Computed values

When a lone Al adatom on an Au-doped Al(111) surface (1/4 of top-layer sites substituted) is calculated with r2SCAN+rVV10 (remark: not checked against measurements; the added element's arrangement is assumed), the hopping barrier along the easiest diffusion direction is 0.223 eV and the activation barrier for atomic exchange between the adatom and the surface layer is 0.353 eV. We ran PBEsol on rescaled r2SCAN geometries on a free-standing 0.71 nm thick (0001) film of WC [P-6m2] (5 atomic layers, both faces W-terminated, with 6.8 N atoms/nm² adsorbed in an ordered layer on the top face) and found that its DOS at E_F per conductor atom is 0.335 states/(eV atom). We ran r2SCAN ΔSCF on r2SCAN+rVV10 geometries on a surface Si atom (bonded to F and 2 Si, and to O of the adsorbate; 1.4 Å below the adsorbate-free surface's top heavy atom) beside reacted HCOOH (inserted into a surface Si-Si bond) on Si(100)-(2×1), with one F on each dimer atom (coverage 0.85 per nm²) (remark: other products may be lower) and found that its Si 2p3/2 BE (vs. E_vac of the adsorbate-free surface, one-point calibration to experiment) is 107.42 eV, its Si 2p3/2 binding energy shift relative to the substrate peak is 1.88 eV, its Si 2p3/2 initial-state shift vs. the substrate line is 1.04 eV and its Si 2p3/2 core-level shift from the substrate line (final-state part only) is 0.84 eV. We ran HSE06 hybrid DFT on a substitutional aluminum impurity at the yttrium site neighboring a substitutional aluminum impurity at the yttrium site in cubic O3Y2 [Ia-3] (charge -1, spin 1/2, on the Y site with 6 O at a mean 2.28 Å and the Y site with 6 O at a mean 2.28 Å, about C1 symmetry, nucleus: Y with 6 O at 2.24 to 2.39 Å, 3.83 Å from the atom with the most spin) (remark: hardly checked against measurements for such a metal; the orbital term is left out, and may be large; the isotropic part lacks core polarization) and found that its isotropic HFCC of ⁸⁹Y is -19.8 MHz and its axial component b of the ⁸⁹Y hyperfine tensor (where A∥ = a + 2b) is -2.36 MHz. When S on N's site next to a vacancy of Ga in wurtzite GaN [P63mc] (charge +1, spin 3/2, about C3v symmetry, nucleus: Ga with 4 N at 1.94 to 1.95 Å, 3.49 Å from the atom with the most spin, mean of 3 alike) is calculated with r2SCAN on HSE06 geometries (remark: the ground state is unsure), the C_Q(⁶⁹Ga) is 2.24 MHz and the net spin within the atom's Voronoi cell is -0.001 electrons. When an O atom (bonded to 1 Si at 1.64 Å and 1 Hf at 2.07 Å with an angle of 136°; 4.1 Å from the defect's centre; 0.9 Å into the amorphous HfO2 from the interface) at a Si dangling bond (backed by two Si and one O) with added OH (charge 0; 0.4 Å into the amorphous HfO2 from the interface) in a stack of (001)Si/HfO2 structure is calculated with HSE06 ΔSCF (remark: atoms' shifts narrowly missed their lab check; one small model of the interface), the ΔBE (O 1s, same atom, with defect minus without) is -0.40 eV. When a Zn atom (bonded to 4 O; to 5 O without the defect; 3.37 Å from the defect) at an O vacancy (charge +2; the missing O was bonded to 2 In, 1 Ga and 1 Zn; nearest metals Ga at 1.6 Å, Zn at 2.1 Å, In at 2.6 Å, In at 2.8 Å and Zn at 3.4 Å) in a-InGaZnO (In:Ga:Zn = 2:1:2) is calculated with LAK on r2SCAN geometries (remark: such values missed their lab check; a learned potential made the glass), the C_Q(⁶⁷Zn) is 29.5 MHz. We ran r2SCAN+rVV10 on r2SCAN geometries on cleavage on the (11-20) plane of Pd2Al3 [P-3m1] (D513 structure, cut between atomic planes 2.11 Å apart, with Pd and Al outermost on both sides) (remark: not checked against measurements) and found that its work of cleavage into two relaxed (1×1) surfaces is 3.43 J m-2, its rigid decohesion energy (sum over both surfaces, no relaxation) is 3.52 J m-2 and its ideal cleavage strength (rigid separation, estimated at the opening where the r2SCAN stress peaks) is 21.5 GPa. When monoclinic ZrO2 (P21/c) (in-plane lattice fixed to the polar phase's (101) plane at +2% biaxial strain, most stable orientation of this phase) is calculated with DFT-LDA (remark: not checked against measurements), the film energy relative to the polar orthorhombic phase (Pca2_1) film is 13.2 meV per formula unit. When Si replacing Hf near the interface of (100)-oriented orthorhombic Hf0.5Zr0.5O2 on amorphous SiO2 (6.3 Å into orthorhombic Hf0.5Zr0.5O2 from interface 1, site bonded to 7 O) is calculated with HSE06 hybrid DFT (remark: one site in one model; a metastable level; involves a charge at which the stack's own anions bond to each other; this method missed its lab check; includes rebonding), the Franck–Condon level for the +2 → +1 charge change, measured up from the VBM of orthorhombic Hf0.5Zr0.5O2 is 5.37 eV, the lattice relaxation energy following the vertical +2 → +1 transition is 4.07 eV and the ΔQ between the relaxed geometries of charge states +2 and +1 is 12.0 amu^½ Å. We ran r2SCAN+rVV10 on the reaction AlCl3(g) → AlCl2* + Cl* (dissociative adsorption; AlCl2 goes to the N atom and Cl to the In atom) at two top atoms that face each other across a trough (bare In and bare N) on clean InN (10-10) (surface cell area 1.61 nm²) and found that its interatomic distance of the newly created Al-N bond in the reaction product is 1.91 Å and its interatomic distance of the newly created Cl-In bond in the reaction product is 2.66 Å. When the reaction Al(CH3)2Cl* → Al(CH3)Cl* + CH3* on Al/Sc-terminated Al3Sc(111) precovered with 2.5 Me-amd per nm² (2.03 nm² cell, Me-amd: N,N'-dimethylacetamidinate) is calculated with optB88-vdW//rev-vdW-DF2 (remark: the same calculation in rev-vdW-DF2 missed its lab check on clean surfaces' barriers; the layer rearranges into a higher form than its reference, and a lower one may exist; it binds differently on the clean surface; the clean surface's cell may differ in width), the ΔΔE_TS (covered − clean, each vs. gas phase) is 0.39 eV. We ran r2SCAN meta-GGA on boron at the Σ13 (510)[001] symmetric tilt boundary of body-centered cubic W (solute coverage of one atom per 0.77 nm²) (remark: not checked against measurements) and found that its segregation energy of the interstitial solute to the free surface, referenced to an interstitial site in bulk W, most favourable site on either fracture surface (negative favours segregation) is -4.09 eV. When one impact of a neutral 25 eV Ar atom on hydroxylated monoclinic HfO2(-111), with 2.3 terminal OH and 2.3 bridging OH per nm², after adding 3.1 HF per nm² (normal incidence, aimed 0.1 Å from the highest Hf atom, on a line passing 0.69 Å from an F 0.3 Å above the top and 0.10 Å from an Hf 1.6 Å below the top, slab at 0 K, at the moment of greatest force on the projectile) is calculated with PBEsol on r2SCAN geometries (remark: not checked against measurements; one trajectory, not a mean), the potential energy change ΔE_pot from the resting slab and far-off projectile is 7.15 eV. When the reaction Si2H6 → SiH3* + SiH3* (dissociative adsorption) on adsorbate-free Ta(110) (surface cell area 1.23 nm²) is calculated with r2SCAN+rVV10 (remark: not checked against measurements), the reaction energy at the most stable site found, from separated reactants to product is -4.49 eV. We ran HSE06 on r2SCAN geometries on an In atom (bonded to 6 O; 3.23 Å from the defect) at an O vacancy with one H 3.7 Å away (charge -1; as H on metal; the missing O was bonded to 4 In; the metals nearest to the vacant site are Ga at 1.7 Å, In at 1.7 Å, In at 1.8 Å, In at 3.2 Å and Zn at 3.6 Å) in a-InGaZnO (In:Ga:Zn = 4:1:1) (remark: such values missed their lab check, which had only other elements; a learned potential made the glass; it may ionize in a larger cell; metals trap two of the electrons, and in HSE06 such forms are almost never as stable as charge +1) and found that its quadrupole coupling constant C_Q of ¹¹⁵In is -194 MHz. We ran transition-state theory on r2SCAN+rVV10 on the reaction AlMe2Cl → AlMeCl* + Me* (dissociative adsorption) on TiN(100) surface without adsorbates (surface cell area 1.16 nm²) (remark: this method missed its lab check on barriers; its electronic state is in doubt) and found that its lg(k/s⁻¹), adsorbed state → TS, at 100 °C is -12.2, its lg(k/s⁻¹), adsorbed state → TS, at 200 °C is -6.9, its lg(k/s⁻¹), adsorbed state → TS, at 300 °C is -3.4 and its lg(k/s⁻¹), adsorbed state → TS, at 400 °C is -0.9. When AlCl4 adsorbed on Al/Cu-terminated θ-CuAl2(101) is calculated with r2SCAN+rVV10//rev-vdW-DF2 (remark: the same calculation in rev-vdW-DF2 missed its lab check; some starts fell apart, so it may be short-lived), the formation energy referenced to solid Al and gas-phase HCl and H2 is -5.86 eV. We ran r2SCAN meta-GGA on O at an interstitial site in a-In2O3 (charge -1, with O bonded to In at 2.16 Å, In at 2.18 Å, In at 2.21 Å, In at 2.29 Å) (remark: a learned potential made the glass) and found that its Bader charge of that O is -1.30 e. When F⁻ attack on a Sc(OH)2(H2O)-OSc(OH)2(H2O) cluster representing Sc2O3 with Sc–O bond rupture in aqueous medium (3 extra explicit H2O, [etchant] = 1 M, incoming ligand coordinates to the metal first) is calculated with PBE0-D3(BJ)/SMD//B3LYP-D4 (remark: this method missed its lab check; the change with temperature is unreliable; the metal has fewer neighbors than in many solids, so may react far more easily than its film; the metal may hold too few waters; ωB97M-V's barriers on metals are below measured ones; forms with a further bridge, which can be much lower, were left out), the log₁₀(k_TST/s⁻¹) per bond (80 °C, [etchant] = 1 M) is 8.2. We ran rev-vdW-DF2 on the band of the bend of OH bonded to Hf and Si (one mode per cell) at the reacting site after the step O-HfCl3* + Me2NNH2 → O-HfCl2(NHNMe2)* + HCl (earlier: HfCl4 binds at O-H and loses Cl as HCl) on Q³ α-cristobalite SiO2(101) surface (4.9 SiOH nm⁻²) (1.6 nm² supercell) (remark: such values missed their lab check in r2SCAN+rVV10; the product may have lower forms) and found that its harmonic vibrational wavenumber ν̃ is 1001 1/cm. We ran r2SCAN+rVV10 on the band of the C-C stretch of CH bonded to two C and Mo (mixed with the bend of CH bonded to two C and Mo; bend of CH bonded to two C and two Mo; the 2nd highest in wavenumber of 3 such; 2 modes per cell) at the reacting site after the step aniline → NHPh* + H* (aniline dissociates at a bond to H) on clean (110) surface of molybdenum (1.1 nm² supercell) (remark: the product may have lower forms) and found that its average bond length for the stretching mode is 1.445 Å, its longitudinal interatomic force constant (Cartesian IFC) of the bond is 24.4 eV/Å² and its assigned motion's contribution to the vibrational band is 46 %. When an O atom (bonded to 3 Ga; 3.05 Å from the defect) at an O vacancy (charge 0; the missing O was bonded to 3 Ga; nearest metals Ga at 1.4 Å, Ga at 1.5 Å, Ga at 2.8 Å, Ga at 3.2 Å and Ga at 3.3 Å) in amorphous Ga2O3 (a-Ga2O3) is calculated with HSE06 on r2SCAN geometries (remark: such values missed their lab check; a learned potential made the glass), the ¹⁷O quadrupole coupling constant (C_Q) is 6.25 MHz. When H interstitial in amorphous In-Sn-Zn-O (In:Sn:Zn = 4:1:1) (structure 1, 150 atoms per cell) is calculated with HSE06 (relaxed in HSE06) + transition-state theory with r2SCAN prefactors (remark: a learned potential made the glass; the activation energy is too high, to judge by measurements on In-Ga-Zn oxides), the log₁₀(D / cm² s⁻¹) in charge state +1 at 100 °C is -16.0, the log₁₀(D / cm² s⁻¹) in charge state +1 at 200 °C is -12.8, the log₁₀(D / cm² s⁻¹) in charge state +1 at 300 °C is -10.8 and the log₁₀(D / cm² s⁻¹) in charge state +1 at 400 °C is -9.3. We ran r2SCAN meta-GGA on F at the coincidence interface of Al(111) with Ti-terminated TiN(111) (one solute atom per 0.90 nm², matched at 13:12 surface cells, rotated by 16.1°, TiN strained by -1.7% and -1.7%) (remark: not checked against measurements; an idealized interface, with no sites tried inside the TiN) and found that its segregation energy from its most stable form, off the lattice sites beside an empty Al site, in bulk Al (negative if bound) (most stable site) is -0.79 eV. We ran LAK on r2SCAN geometries on an In atom (neighbours O at 2.11, 2.16, 2.17, 2.23, 2.39 and 2.41 Å; nearest metal Ga at 3.06 Å; 3.08 Å from the defect) at interstitial H (charge +1; as a hydroxyl; nearest metals Ga at 2.5 Å, In at 2.6 Å, In at 2.8 Å, In at 3.1 Å and In at 3.3 Å) in amorphous In-Ga-Zn oxide (In:Ga:Zn = 3:2:1) (remark: such values missed their lab check, which had only other elements; a learned potential made the glass) and found that its quadrupole coupling constant C_Q of ¹¹⁵In is 298 MHz and its asymmetry parameter η of the electric field gradient tensor is 0.54. When Sn substituting for Ni at the Σ3 (111)[1-10] symmetric tilt grain boundary in NiAl with the CsCl structure (solute on the Ni site 2.6 Å away from the interface plane, boundary area of 0.57 nm² per solute atom) is calculated with r2SCAN meta-GGA (remark: not checked against measurements), the bulk-to-segregation-site energy difference for the solute, substitutional in bulk NiAl as reference (negative = exothermic segregation) is -0.48 eV. When the third intermediate in the aqueous cleavage of the Sn-O bond of SnF3-OSi(OH)3 (a cluster model of a silicate of Sn) by HF2⁻ (3 further explicit waters, etchant at 1 mol/L, a path on which the metal first binds the new group; at this point: with the bond whole and a new group other than water on the metal) is calculated with ωB97M-V/SMD//B3LYP-D4, the Sn–O(leaving group) Wiberg bond index is 0.37, the IAO atomic charge at the Sn centre is 2.14 e and the partial charge on the leaving oxygen from intrinsic atomic orbital analysis is -0.89 e. When a surface O atom (bonded to H and Ta, and to Al of the adsorbate; 1.0 Å below the adsorbate-free surface's top heavy atom) beside the adsorbed product of the step O-AlMe(OiPr)* + H2O → O-Al(OH)(OiPr)* + CH4 (earlier: AlMe2(OiPr) monomer binds at O-H and loses Me as CH4) on OH-terminated amorphous Ta2O5 (4.7 OH nm⁻²) (surface concentration Γ = 0.79 nm⁻²) is calculated with HSE06 ΔSCF on r2SCAN+rVV10 geometries (remark: its lab check passed, but had no case like this; one small patch, and a learned potential made the glass; the surface is metastable, as it has a lower form; the product may have lower forms), the O 1s BE (vs. E_vac of the adsorbate-free surface, one-point calibration to experiment) is 537.06 eV and the O 1s binding energy shift relative to the substrate peak is 1.74 eV. We ran RPBE//rev-vdW-DF2 on the reaction CCHCHC* → CHCHC* + C* on Rh(100) and found that its activation barrier relative to the adsorbed reactant is 1.38 eV. We ran HISS on a Si dangling bond (backed by three O) with Al in place of the Si near the interface of SiO2 on Si0.5Ge0.5(001) strained to Si (3.2 Å into the amorphous SiO2 from interface 2) (remark: one site in one model; a hybrid's energy for a metal is a doubtful reference; not checked against measurements) and found that its passivation reaction energy (negative if exothermic) exchanging atoms with fcc Al and Si (Fermi level at mid-gap of Si0.5Ge0.5) is -2.28 eV. We ran LAK on r2SCAN geometries on an O atom (bonded to 2 In and 1 Ga; 3.98 Å from the defect) at an O vacancy holding one H (charge -1; as H on metal; the missing O was bonded to 1 In and 2 Ga; nearest metals Ga at 1.6 Å, Ga at 1.6 Å, In at 2.3 Å, In at 3.4 Å and Ga at 3.6 Å) in amorphous In-Ga oxide (In:Ga = 1:1) (remark: such values missed their lab check; a learned potential made the glass; metals trap two of the electrons, and in HSE06 such forms are almost never as stable as charge +1) and found that its ¹⁷O quadrupole coupling constant (C_Q) is 5.47 MHz.